Formula  Space group  Method  DOS near E<sub>F</sub> (about ±0.4 eV) [states/eV per atom]
FeHf<sub>4</sub>P  P4/mcc  r2SCAN  0.843